| Crystal | Space group | Case | Functional | DOS within ~0.2 eV of E_F [states/eV per atom] | Strain energy per atom [meV/atom] | Average in-plane stress (σ_xx + σ_yy)/2 (tensile > 0) [GPa] |
|---|---|---|---|---|---|---|
| rhombohedral Mo2Si3C5 | R3m | +1% biaxial strain in the (0001) plane | HSE06 hybrid DFT | 0.255 | 3.118 | 4.537 |